First-principles data

the reaction Ni(iPr-dad)2(g) + Al(CH3)3(g) → NiAl(s) + 4 CH3CH(CH3)NCH2(g) + 2/3 CH3CCH(g) + 1/2 C2H4(g) + 1/6 H2(g), iPr-dad: 1,4-diisopropyl-1,4-diazabutadiene | ωB97M-V with measured sublimation enthalpies and rev-vdW-DF2's formation energy of the solid (remark: this method missed its lab check) | reaction enthalpy ΔH at T = 298 K 1.30 eV
the reaction AlF2I* → AlF2* + I* on Al-terminated D023-ZrAl3(110) | harmonic transition-state theory on rev-vdW-DF2 (remark: this method missed its lab check on barriers) | log10(k1/s⁻¹), forward step, T = 200 °C 11.9 | log10(k1/s⁻¹), forward step, T = 300 °C 12.1 | log10(k1/s⁻¹), forward step, T = 400 °C 12.2 | log10 of the reverse rate constant in s⁻¹ at 300 °C, per site at unit coverages 11.3 | base-10 logarithm of the reactive sticking coefficient at 300 °C 0.0
SiH2I2* dissociation into SiH2I* and I* on the Si-terminated (112) surface of tetragonal MoSi2 with 14.5 preadsorbed F atoms per nm², slab area 1.24 × 10⁻¹⁴ cm² per cell | rev-vdW-DF2 (remark: not checked against measurements; the surface itself rearranges; an adsorbed state may be short-lived; the layer rearranges into a higher form than its reference, and a lower one may exist; the layer has a lower arrangement that the search missed; may include a further rebuilding of the surface) | reaction energy relative to isolated adsorbed species, without coadsorbate interactions 0.25 eV
Si2N2O in Cmc21, Bi on Si's site, net spin 0 μB at charge -1 and 1 μB at charge -2 | r²SCAN (remark: it has rearranged away from the named sites; one charge is never the lowest (negative U); such values missed their lab check) | photoluminescence linewidth at 0 K for recombination of a valence-band hole with the defect in charge state -2 0.49 eV
a free-standing (101) film of 3 cation layers cut from monoclinic (P21/c) Hf0.5Zr0.5O2, Hf and Zr in alternate planes, bare | r²SCAN on r²SCAN+rVV10 geometries (remark: not checked against measurements; the film left that phase as it relaxed, and what it became depends on the search) | magnitude of the vacuum potential step across the slab 0.11 eV
the reaction (CH3)3CNH2* → CH3C(CH2)(CH3)NH2* + H* on Mo(110) precovered with 2.3 acac per nm², 1.75 nm² cell, acac: acetylacetonate | harmonic transition-state theory on r²SCAN+rVV10//rev-vdW-DF2 (remark: the same calculation in rev-vdW-DF2 missed its lab check on clean surfaces' barriers; the layer has a lower arrangement that the search missed; may be too fast, as any rise to the separated fragments isn't counted) | log10(k1/s⁻¹), forward step, T = 200 °C 6.0 | log10(k1/s⁻¹), forward step, T = 300 °C 7.2 | log10(k1/s⁻¹), forward step, T = 400 °C 8.0
Pca2₁ Hf0.5Zr0.5O2 with 6.25% Lu on cation sites, compensated by vacancies on 1.56% of O sites, on a (001) polar-phase template at +2% epitaxial strain, in its own energetically favored orientation, one Hf15Zr15Lu2O63 quasirandom configuration | r²SCAN+rVV10 (remark: not checked against measurements) | calculated band gap (counting any defect levels) 3.84 eV
gas-phase abstraction Ru(PhEt)(chd) + F → Ru(cyclo[CH2CHCHCHCHCH])(PhEt) + HF, PhEt: ethylbenzene, chd: 1,3-cyclohexadiene | transition-state theory with Eckart tunneling on ωB97M-V//ωB97X-D3(BJ) (remark: not checked against measurements; in ωB97M-V at 300 °C it's limited by collisions, so only an upper bound; overstated, as the saddle lies below the reactants) | log₁₀ of the second-order rate constant (cm³ molecule⁻¹ s⁻¹) in the infinite-pressure limit at 100 °C -9.3 | log₁₀ of the second-order rate constant (cm³ molecule⁻¹ s⁻¹) in the infinite-pressure limit at 200 °C -9.2 | log₁₀ of the second-order rate constant (cm³ molecule⁻¹ s⁻¹) in the infinite-pressure limit at 300 °C -9.2 | log₁₀ of the second-order rate constant (cm³ molecule⁻¹ s⁻¹) in the infinite-pressure limit at 400 °C -9.2
hydroxylated hexagonal La2O3(0001), with 10.0 OH per nm², C atom (bonded to O and 2 C, and to O of the surface) of intact adsorbed acetylacetone (enol), coverage 0.83 per nm² | r²SCAN on r²SCAN+rVV10 geometries (remark: one of several forms of this termination; the surface is metastable, as it has a lower form; at best metastable, as a reacted form is lower; a bond of the surface opens) | ground-state Bader charge of C 1.07 e
polar orthorhombic (Pca21) ZrO2 with Ba on 3.12% of the cation sites and W on 3.12% of the cation sites, stress-free, one quasi-random Zr30BaWO64 cell, uniform polarization reversal with the polar and spacer layers swapping roles | r²SCAN+rVV10 | average displacement of the anions with respect to the cations 0.572 Å | effective charge of an anion over its travel -1.96 e
bare tetragonal SrTiO3(001), SrO-ended, ordered monolayer of the amine C8H19N (R-NH2 → RNH2*, R = octyl), packing density 4.95 molecules/nm², 3 per supercell | rev-vdW-DF2 | N_gauche in the tails 0 per cell | average number of bonds formed with the substrate 1 per molecule | avg. bond length, adsorbate N to substrate Sr 2.72 Å
ZrB2 in P6/mmm, interstitial Sn | r²SCAN (remark: not checked against measurements; may not be converged with the cell's size; it pushes an atom of B off its site) | solution energy of Sn relative to bulk Sn 11.93 eV
aqueous cleavage of the Sn-O bond of Sn(OH)3-OIn(OH)2(H2O) (a cluster model of an oxide of In, Ga, Zn or Sn, such as IGZO or ITO) by acid hydrolysis with H3O⁺, hydrolysis reaction, 3 additional explicit waters, etchant concentration 1 mol/L | ωB97M-V/SMD//B3LYP-D4 (remark: this method missed its lab check; includes the metal's uptake of water; the metal may hold too few waters; forms with a further bridge, which can be much lower, were left out) | ΔG(separated reactants → reactant complex) at 25 °C -128.9 kJ mol⁻¹ | ΔGTS (relative to separated reactants, Sn-O breaking, H transfer, T = 25 °C) -72.4 kJ mol⁻¹ | ΔG of the product complex vs. separated reactants (25 °C) -95.9 kJ mol⁻¹
Ni3Si in Pm-3m, antisite disorder, long-range order parameter S = 0.74 (S = 1 fully ordered, S = 0 fully random), ferromagnetic starting moments | PBEsol | root-mean-square displacement of atoms from their ideal lattice positions 0.11 Å | peak principal strain w.r.t. the perfect crystal of equal volume, any cell, error up to 2 percentage points 0.8 %
OH-covered bixbyite Y2O3(111), bridging OH site density 3.1 per nm², reaction O-H* + WF6 → O-WF5* + HF (first ligand exchange), slab model with a 1.94 nm² lateral cell | RPBE//r²SCAN+rVV10 (remark: not checked against measurements; a more strongly bound state lies off this path) | pre-reaction adsorption energy, negative when bound -1.44 eV
hydroxylated monoclinic HfO2(001), with 7.6 bridging OH per nm², Cl atom (bonded to Hf of the surface; accepting an H bond from O) of reacted HCl (split into Cl (on Hf) and H (on O)), coverage 0.95 per nm² | HSE06 ΔSCF on r²SCAN+rVV10 geometries (remark: not checked against measurements; other products may be lower) | Cl 2p3/2 binding energy shift relative to Cl bonded to H in gas-phase HCl -4.26 eV
ordered Mg0.75Cd0.25Te in P-43m, P substituting for Te (P_Te), ordered alloy | HSE06 | shortest P–Mg separation, defect charge +1 2.48 Å | P displacement from the ideal lattice site, charge state +1 0.99 Å
polar orthorhombic (Pca21) HfO2 with La on 6.25% of the cation sites and compensating vacancies on 1.56% of the O sites, (111) film at -2% biaxial strain, one quasi-random Hf30La2O63 cell, uniform polarization reversal through the tetragonal structure | LDA (remark: not checked against measurements) | ferroelectric switching barrier 65.2 meV per formula unit | relative energy of the reversed state (initial state = 0, dopants not redistributed) 50.5 meV per formula unit | c-axis spontaneous polarization, half the polarization change on switching 51.1 μC/cm²
monoclinic ZrO2, Ca–vacancy defect pair (Ca_Zr–V_O), charge +1, spin 1/2, on the O site with 3 Zr at a mean 2.09 Å, about C1 symmetry, nucleus: Zr with 7 O at 2.03 to 2.27 Å, 2.15 Å from the atom with the most spin | HSE06 (remark: this charge is never the stable one; the isotropic part is numerically unsure by about 3 MHz; the isotropic part lacks core polarization) | a_iso(⁹¹Zr) 10.3 MHz
alpha-Al2O3 in R-3c, Ga–O defect pair (Ga_Al–O_i), charge -1, spin 1/2, about C1 symmetry, nucleus: Ga with 6 O at 1.90 to 2.15 Å, part of the defect, 4.08 Å from the atom with the most spin | r²SCAN on HSE06 geometries (remark: this charge is never the stable one) | CQ(⁶⁹Ga) 23.8 MHz | N↑ − N↓ in the atom's Voronoi cell 0.004 electrons
gas-phase reaction of Ir(hfac)(CO) with HCl to give IrH(hfac)Cl(CO), hfac: hexafluoroacetylacetonate | ωB97M-V//ωB97X-D3(BJ) (remark: this method missed its lab check on transition metals' reaction enthalpies) | enthalpy of reaction at 298 K -197.6 kJ mol⁻¹ | ΔGr at 1 bar and 100 °C -143.7 kJ mol⁻¹ | ΔGr at 1 bar and 200 °C -128.9 kJ mol⁻¹ | ΔGr at 1 bar and 300 °C -114.2 kJ mol⁻¹ | ΔGr at 1 bar and 400 °C -99.5 kJ mol⁻¹
As substituting for Ga near the interface of Al2O3 with the cation-terminated In0.5Ga0.5As(001) surface, 0.6 Å into the In0.5Ga0.5As from interface 1, the upper cation-terminated (001) face of In0.5Ga0.5As against Al2O3, at a site bonded to 2 As + 2 O, Fermi level at the VBM of In0.5Ga0.5As, against grey As and α-Ga | HISS (remark: one site in one model; not converged with the cell's size; a hybrid's energy for a metal is a doubtful reference; not checked against measurements) | formation energy of the defect with charge q = +1 1.58 eV | formation energy of the defect with charge q = 0 2.03 eV
InAlP2 (P-4m2) with C replacing 1.56% of the P atoms, i.e. 3.4×10²⁰ C atoms per cm³, ordered-alloy model without spin-orbit coupling, periodic arrangement of neutral dopant atoms, undoped bulk r2SCAN cell dimensions | TASK on r²SCAN geometries (remark: the same calculation in HSE06 missed its lab check) | optical mass of the pristine host at the same hole density with compensating jellium 0.581 m_0 | ħω_p (unscreened, undoped host with jellium background, equal hole density) 0.898 eV
Ti3SiC2 in P63/mmc, interstitial Mo | r²SCAN (remark: not checked against measurements) | solution energy of Mo relative to bulk Mo 2.09 eV
diamond cubic Si, Ge–Fe defect pair (Ge_Si–Fe_i), total spin moment of 3 μB in the +1 charge state and 2 μB in the 0 charge state | HSE06 (remark: the pair isn't bound at some charges) | ΔQ in the one-dimensional configuration coordinate diagram (+1/0) 1.09 amu^½ Å | largest atomic displacement between the +1 and 0 charge states 0.10 Å
the aqueous cleavage of the In-O bond of [In(OH)3-OSi(OH)3]⁻ (a cluster model of a silicate of In) by H3PO4, 3 further explicit waters, etchant at 1 mol/L, a path on which the metal first binds the new group | r²SCAN-D4/SMD//B3LYP-D4 (remark: this method missed its lab check; a structure keeps a stray imaginary mode; includes the metal's uptake of water; the metal may hold too few waters; forms with a further bridge, which can be much lower, were left out) | ΔG for forming the first intermediate, with the bond unbroken and a new non-water ligand on the metal, from the separate reactants at 25 °C -83.5 kJ mol⁻¹
In-Ga-O in the amorphous phase (In:Ga at. ratio 1:1), O atom (bonded to 2 In and 1 Ga; 3.26 Å from the defect) at an O vacancy holding one H (charge +1; as H on metal; the missing O was bonded to 2 In and 1 Ga; nearest metals Ga at 1.7 Å, In at 2.2 Å, In at 2.3 Å, In at 3.6 Å and In at 3.7 Å) | r²SCAN (remark: such values missed their lab check; a learned potential made the glass) | ¹⁷O C_Q 3.70 MHz | asymmetry parameter η of the electric field gradient tensor 0.61
a-InGaZnO (In:Ga:Zn = 1:2:1), Zn atom (bonded to 5 O; to 4 O without the defect; 3.97 Å from the defect) at an O vacancy with one H 2.4 Å away (charge -1; as H on metal; the missing O was bonded to 3 Ga; the metals nearest to the vacant site are Ga at 1.4 Å, Zn at 2.0 Å, Ga at 2.3 Å, Zn at 3.0 Å and Ga at 3.2 Å) | r²SCAN (remark: such values missed their lab check; a learned potential made the glass; metals trap two of the electrons, and in HSE06 such forms are almost never as stable as charge +1; the sign means little, as η is near 1) | zinc-67 quadrupolar coupling C_Q -32.2 MHz | asymmetry parameter η of the electric field gradient tensor 1
beta-Ga2O3, Si–Zn defect pair (Si_Ga–Zn_Ga), charge +1, spin 1/2, on the Ga site with 4 O at a mean 1.84 Å and the Ga site with 4 O at a mean 1.84 Å, about C1 symmetry, nucleus: Ga with 4 O at 1.82 to 1.87 Å, 3.25 Å from the atom with the most spin | PBEsol on HSE06 geometries | N↑ − N↓ in the atom's Voronoi cell -0.001 electrons
one Cl atom on free-standing 1H-MoS2 monolayer doped with one O on an upper-face S site | HSE06-D3(BJ) on r²SCAN+rVV10 geometries (remark: r2SCAN+rVV10 missed the one such barrier measured; bonds of the sheet break open; new bonds form within the sheet; the atom probably desorbs more easily than it passes; partly strain, at r2SCAN+rVV10's lattice constant) | barrier to pass through the sheet from where it lands, from above 6.79 eV | permeation barrier from below, referenced to the landing site 6.79 eV
GaP in F-43m, recoiling Ga atom, primary knock-on atom with 4 bonds to P, given 27.1 eV of kinetic energy along [-1 0.15 0.55], 46° from head-on with a bonded neighbor, aimed 1.1 Å wide of the P atom 4.4 Å ahead, one 144-atom simulation at 0 K | r²SCAN molecular dynamics (remark: may depend on the cell's size, as an interstitial ended nearer an image of its vacancy) | number of surviving Ga vacancies 1 | number of surviving P vacancies 0.00 | total number of atoms left in interstitial, off-lattice or antisite positions 1 | number of replacement atoms (excluding antisites) 1 | distance between the initial and final positions of the primary knock-on atom (PKA) 6.5 Å
α-cristobalite SiO2(101) with 4.9 single silanols per nm², band of the symmetric N-C stretch of CH3 bonded to N (2 modes per cell) at the reacting site after the step O-H* + Mo(NMe2)4 → O-Mo(NMe2)3* + HNMe2, 1.6 nm² cell | r²SCAN+rVV10 (remark: such values missed their lab check in r2SCAN+rVV10; the product may have lower forms) | minimum harmonic wavenumber among the band's modes 921 1/cm | harmonic wavenumber of the highest mode in the band 939 1/cm | harmonic vibrational frequency for an electric field normal to the surface 921 1/cm | ω_harm (E ∥ surface) 930 1/cm